{"formula": "Sc2Al", "sg": "P63/mmc", "xc": "r²SCAN", "formation energy [eV atom⁻¹]": -0.38}
{"formula": "Ca₂LaP₂", "sg": "P-3m1", "xc": "optB86b-vdW", "formation energy [eV atom⁻¹]": -1.19}